Computed values

When a 2D sheet of HfVSe2Te2 is calculated with PBE, the density of states within about 0.2 eV of the Fermi level is 0.464 states/eV per atom, the spin polarisation near the Fermi level is 64.73 % and the largest spin moment on one atom is 1.855 μB.
When TiCrC2 (R-3m) is calculated with WC, the density of states within about 0.2 eV of the Fermi level is 0.475 states/eV per atom and the mean Fermi velocity is 2.906 10⁵ m/s.